First-principles data

Within r2SCAN+D3(BJ), an I-for-S substitution (next to 3 In) in ordered In₀.₅Ga₀.₅S₀.₅Se₀.₅ (R3m, rhombohedral) (1 in 8) is found to have a largest local magnetic moment (spin contribution) of 0.080 μ_B.